DFT results

According to DD-PBE0 on HSE06 geometries, substitutional Ni on the Zr site (Ni(Zr)) in m-zirconium dioxide (charge -2, spin 1, about C1 symmetry) has a spin population summed over all Ni atoms of 1.75 electrons, a spin population summed over all O atoms of 0.24 electrons and a spin population summed over all Zr atoms of 0.02 electrons.